Computed values

With LDA (VWN), we obtain for orthorhombic NiAu₂ (Cmmm) a calculated Eg of 0.00 eV.